First-principles data

Formula; Space group; Case; Theory; Remark; Result
Si(NH2)3-OSiH3 + F⁻ reaction in water (Si–O cleavage, silicon oxynitride cluster model); -; explicit solvation by 3 further H2O, 1 mol dm⁻³ etchant, by an associative mechanism; ωB97M-V/C-PCM//B3LYP-D4; this method missed its lab check; "Gibbs energy change ΔG for forming the prereaction complex from the separated reactants at 25 °C 43.7 kJ/mol; free energy of the Si–F bond-forming transition state TS1 relative to the isolated reactants at 25 °C 56.0 kJ/mol; Gibbs free energy change for forming the intermediate adduct from the separated reactants at 25 °C 33.6 kJ/mol; G(TS2) − G(separated reactants) for the Si–O bond-breaking step at 25 °C 71.4 kJ/mol; ΔG of the product complex vs. separated reactants (25 °C) 12.5 kJ/mol"
Ag3 cluster on Co(0001); -; most stable structure located, not reacted with the substrate; RPBE; the same calculation in r2SCAN+rVV10 missed its lab check; "E_b/n relative to isolated adatoms (positive = attractive) 0.04 eV; reaction energy for cluster(N) → cluster(N−1) + isolated adatom, all adsorbed 0.06 eV; energy per atom relative to the bulk metal 0.03 eV; energy released per atom on forming the adsorbed cluster from free gas-phase atoms (positive if exothermic) 1.99 eV"
S at the Σ13 (510) symmetric tilt grain boundary about [001] in fcc Cu; -; areal solute density 1/0.98 nm⁻²; GGA-PBEsol; the same calculation in r2SCAN missed its lab check; energy change on moving the solute from a substitutional site in bulk Cu to the most stable segregation site -0.98 eV
amorphous HfO2 surface bearing 6.7 OH groups per nm²; -; "reaction O-[C8H11O2Si]* + Hf(NMe2)4 → O-Hf(NMe2)3* + [C8H11O2Si]NMe2* (Hf(NMe2)4 = tetrakis(dimethylamido)hafnium) at a full inhibitor layer of trimethoxy(phenyl)silane (bound by SiPh(OMe)3 + H* → SiC8H11O2* + CH4O; 2.5 per nm²), at a gas pressure of 10 Pa, in a 1.19 nm² simulation cell"; transition-state theory on rev-vdW-DF2//r²SCAN+rVV10; "not checked against measurements; from a constrained structure, not a true saddle; one patch of a glass that a learned potential made; the final products' energy is unknown; with estimated vibrations"; "log10 of the site-normalized net reaction rate in s⁻¹ at 150 °C, with competing channels neglected -56.2; log10 of the site-normalized net reaction rate in s⁻¹ at 250 °C, with competing channels neglected -47.0; log10 of the site-normalized net reaction rate in s⁻¹ at 350 °C, with competing channels neglected -40.7"
short-circuited CoSi2/o-HfO2/CoSi2 heterostructure (polar Pca2_1 phase, Si-terminated electrodes, all layers (111)-oriented); -; 6 cation planes thick, fluorite-type CoSi2 strained to fit the film, abrupt single-domain model, polarization counted from cubic fluorite, at the interface that the polarization points away from; r²SCAN+rVV10; "not checked against measurements; the electrode is strained by up to 5.3%"; "2D density of O(film)···Si(electrode) close contacts 6.7 per nm²; shortest O(film)–Si(electrode) distance 1.69 Å; mean contact distance between the film's oxygen and the electrode's silicon atoms 1.75 Å; 2D density of Hf(film)···Si(electrode) close contacts 20.1 per nm²; shortest Hf(film)–Si(electrode) distance 3.08 Å; mean contact distance between the film's hafnium and the electrode's silicon atoms 3.27 Å"
monoclinic Ga2O3; -; native Ga interstitial paired with an Al-on-Ga substitution, charge +1, at a 4-fold site of Ga, Cs symmetry, atom: the defect's Al, with 4 O and 1 Ga as neighbours; r²SCAN; the structure may be metastable in r2SCAN; "on-site IFC along the stiffest principal axis (rest of the lattice fixed) 40.2 eV/Å²; self-force constant along the middle principal axis with the rest of the lattice frozen 28.2 eV/Å²; on-site IFC (softest axis, other atoms fixed) 18.0 eV/Å²"
gas-phase reaction WO2F2 → WOF2 + O; -; -; ωB97M(2)//PBE0-D3(BJ); not checked against measurements; BDE_298 686.1 kJ/mol
low-density a-InGaZnO4 (ρ = 5.53 g/cm³); -; O atom (bonded to 2 In and 2 Zn at 1.96 to 2.25 Å), defect-free, melt-quenched sample 6; HSE06 on r²SCAN geometries; "such values missed their lab check; a learned potential made the glass; the sign means little, as η is near 1"; C_Q(¹⁷O) 2.03 MHz
(0001) surface of β-Si3N4 terminated by NH2 (6.0 nm⁻²) and NH (6.0 nm⁻²); -; "etch step (*N)2(*NH)TiF + HF(g) → (*N)2TiF2···*NH2 (HF adding across the Ti-N back bond (to *NH); Ti in place of the reacting Si atom), 1.50 nm² supercell"; r²SCAN+rVV10; so low a frequency is only rough; lower bound on the wavenumber of the unstable (imaginary) mode at the TS 95 1/cm
monoclinic (P21/c) ZrO2 with Ca on 9.38% of the cation sites and compensating vacancies on 4.69% of the O sites; -; stress-free, one quasi-random Zr29Ca3O61 cell; LDA; not checked against measurements; tr(ε_∞)/3 5.05
monoclinic ZrO2; P21/c, no. 14; Mo-on-Zr substitution, spin-polarized, total moment 2 μB at charge state 0 and 3 μB at charge state -1; HISS; "the host also self-traps holes; such barriers missed their lab check, and real ones can be far lower"; ΔE_b for h⁺ capture (Marcus), initial charge state -1 1.44 eV
otherwise H-terminated Si(110); -; "reaction SiH2CH3* + H* → SiH2* + CH4(g) (elimination from an adsorbed fragment; the group's CH3 leaves with the other site's H) at two bonded surface atoms (Ge-SiH2CH3 and Ge-H), 1.25 nm² surface cell"; transition-state theory on HSE06-D3(BJ)//r²SCAN+rVV10 with a CCSD(T) cluster correction; not checked against measurements; "log10 of the rate constant of crossing the barrier in s⁻¹ (from the start of the path, 400 °C) -7.4; log10 of the rate constant of crossing the barrier in s⁻¹ (from the start of the path, 600 °C) -2.6; log10 of the rate constant of crossing the barrier in s⁻¹ (from the start of the path, 800 °C) 0.4; log10 of the rate constant of crossing the barrier in s⁻¹ (from the start of the path, 1000 °C) 2.5"
alpha-quartz SiO2; P3221, no. 154; Ca-on-Si substitution; HSE06; this charge state isn't settled; "nearest-neighbour Ca–O distance, charge state +4 2.27 Å; Ca dopant offset from the lattice site at q = +4 2.39 Å; nearest-neighbour Ca–O distance, charge state +3 2.09 Å; Ca dopant offset from the lattice site at q = +3 2.14 Å; nearest-neighbour Ca–O distance, charge state 0 2.12 Å; Ca dopant offset from the lattice site at q = 0 1.51 Å"
[Mg(H2O)6]²⁺ + C2H4NO2⁻ = [Mg(C2H4NO2)(H2O)4]⁺ + 2 H2O (aqueous); -; ligand, in any protonation state: glycinate; ωB97M-V/SMD//B3LYP-D4 with no outer waters; "this method missed its lab check; the method's mean absolute error on like measurements is 8.1 log units"; "log10 of the complex formation constant at 25 °C 8.7; ΔG°_rxn(25 °C) -49.7 kJ/mol"
tetragonal (P4mm) BaTiO3(001) sandwiched between SrO-terminated SrRuO3(001) electrodes under short-circuit conditions; -; 17 cation planes thick, ending in TiO2, cubic perovskite SrRuO3 strained to fit the film, abrupt single-domain model, with Zr in place of all the outermost cations at its top interface, polarized toward the top interface; r²SCAN+rVV10; not checked against measurements; through-thickness electric field in the film (positive along P, negative against it) -1.6 MV/cm
wurtzite Al0.75Sc0.25N with Si on 6.25% of the cation sites and compensating vacancies on 2.08% of the cation sites; -; stress-free, one quasi-random Al32Sc12Si3N48 cell, uniform polarization reversal through the layered hexagonal structure; GGA-PBEsol; not checked against measurements; "energy barrier for polarization reversal 101.6 meV per formula unit; energy difference between the reversed and initial states at fixed dopant positions -1.4 meV per formula unit; ferroelectric polarization P_s along c, half of the total reversal 2P_s 115.5 μC/cm²"